According to HSE06, a-Al₂O₃/a-InGa₃Zn₂O₈ interface with a nearby oxygen vacancy (a-InGa₃Zn₂O₈ side, 4.9 Å from interface 1, local coordination 1 Ga + 1 In + 1 Zn) (remark: one site in one model; a metastable level; the glass itself may hold the carrier; this method missed its lab check; includes rebonding) has a vertical level above valence band of amorphous InGa3Zn2O8 (charge +1 to 0) of 3.37 eV, a relaxation energy after the vertical transition (charge +1 to 0) of 0.66 eV, a vertical level above valence band of amorphous InGa3Zn2O8 (charge 0 to +1) of 1.45 eV, a relaxation energy after the vertical transition (charge 0 to +1) of 1.26 eV and a mass-weighted displacement ΔQ between the charge states (+1/0) of 6.3 amu^½ Å.